compound & symmetry & case & functional & remark & result \\
\hline
K4Na4Tl3InAl4F24 & P-42m & (001) slab & band alignment in G0W0 (on r2SCAN's bands) & from the mean of two faces 0.4 eV apart; about 0.9 eV less on a face of like energy & G0W0 ionization potential of the most stable surface 7.77 eV; G0W0 electron affinity of the most stable surface 0.47 eV \\
Na3AsO3S & R3c & (11-20) surface & band alignment in G0W0 (on r2SCAN's bands) & - & G0W0 ionization potential of the most stable surface 6.82 eV; electron affinity from one-shot GW 0.56 eV \\
Li4Zn2GaVS8 & C2 & (100) surface & band alignment in G0W0 (on r2SCAN's bands) & about 0.5 eV less on a face of like energy & G0W0 ionization potential of the most stable surface 7.75 eV; electron affinity from one-shot GW 5.35 eV \\
Ba3Zn3(TeO6)(PO4)2 & P321 & (10-10) slab & band alignment in G0W0 (on r2SCAN's bands) & - & G0W0 ionization potential of the most stable surface 7.29 eV; electron affinity from one-shot GW 1.33 eV \\
HgZn4SeS4 & I-4 & (132) surface & band alignment in G0W0 (on r2SCAN's bands) & - & G0W0 ionization potential of the most stable surface 7.06 eV; electron affinity from one-shot GW 4.42 eV \\
Sn2GeS6 & P-31m & (0001) surface & band alignment in G0W0 (on r2SCAN's bands) & - & G0W0 ionization potential of the most stable surface 7.67 eV; electron affinity from one-shot GW 5.33 eV \\
RbClO4 & P6222 & (10-10) surface & band alignment in G0W0 (on r2SCAN's bands) & - & G0W0 ionization potential of the most stable surface 10.14 eV; G0W0 electron affinity of the most stable surface 0.31 eV \\
Ba2AlTaO6 & Fm-3m & (110) surface & band alignment in G0W0 (on r2SCAN's bands) & about 2.8 eV less on a face of like energy & G0W0 ionization potential of the most stable surface 7.68 eV; G0W0 electron affinity of the most stable surface 1.94 eV \\